r2SCAN+SOC gives Zn substituting for Al in Pt4Pd3Al (C2/m) (1 in 4) (remark: doubtful: it includes the strain energy of another functional's geometry) a substitution energy E_sub of 1.39 eV.

DFT-LDA gives In substituting for Ga in CuGa4Al (I4/mcm) (12.5% In) a DOS near EF (about ±0.4 eV) of 0.320 states/eV per atom.

TM gives Hf4TiC2N3 (No. 71) (remark: doubtful: it includes the strain energy of another functional's geometry) a formation energy of -1.57 eV/atom.

r2SCAN meta-GGA predicts that chlorine incorporated on the tellurium sublattice (Cl_Te) (next to 5 Ba and 1 Ca) in Ba3CaTe4 (No. 65) (1/16 substitution) has a substitution energy E_sub of -0.29 eV.

DFT-LDA predicts that the (001) surface of pyrite-type PbO2 (Pa-3) (8.1 Å film) has an IP of 7.69 eV.

MACE-MPA-0 (machine-learned potential) gives calcium incorporated on the gallium sublattice (Ca_Ga) in wolframite-type gallium orthotantalate (1/4 substitution) a substitution energy E_sub of -1.15 eV.

r2SCAN meta-GGA gives neutral hydrogen at an interstitial site (H_i) in HfZrAs2S2 (No. 5) (30 atoms per supercell, pure elements as reference) a formation energy of 0.71 eV.

HSE06 hybrid DFT gives a neutral arsenic-on-selenium antisite (As_Se) in a sheet of Te2As2Se (simulation box of 60 atoms) (remark: doubtful: the k-mesh, or the interpolation on it, may be too coarse) a calculated largest spacing between adjacent energy levels near the Fermi level of 1.061 eV.

OFR2 predicts that Lu substituting for Y in LaY2Pd9 (P4/mmm) (1 in 4) has a DOS near EF (about ±0.4 eV) of 0.530 states/eV per atom.

r2SCAN meta-GGA gives a neutral indium vacancy (V_In) (next to 6 As) in In6As5Sb (No. 2) (simulation box of 24 atoms) a DOS near EF (about ±0.4 eV) of 0.521 states/eV per atom.

DFT (PBEsol) predicts that a (110) film of HfAuCuIn (about 9 Å thick, with Zn for the outermost Cu) has a DOS near EF (about ±0.2 eV) of 0.329 states/eV per atom.

DFT (PBEsol) predicts that Ba2CaB2S6 (No. 12) has an electron effective mass of 0.78 m0.

HSE06 hybrid DFT predicts that the (100) surface of WPtAu (P4/nmm) (6.9 Å film) has a work function of 4.80 eV.

HSE06 hybrid DFT predicts that the (100) surface of Ba5RhAu2 (Pbam) (9.0 Å film) has a DOS near EF (about ±0.2 eV) of 0.684 states/eV per atom.

HISS predicts that the (010) surface of CoNi2Te2 (Ibam) (10.4 Å film) has a work function of 4.82 eV.

HSE06 hybrid DFT gives a neutral H vacancy (site 3 of 4) in ZnN2H4Te (P21) (32-atom cell) a calculated largest spacing between adjacent energy levels near the Fermi level of 1.855 eV, a calculated energy gap between occupied and unoccupied states of 1.855 eV and a net spin magnetization integrated over the cell of 1 Bohr magnetons.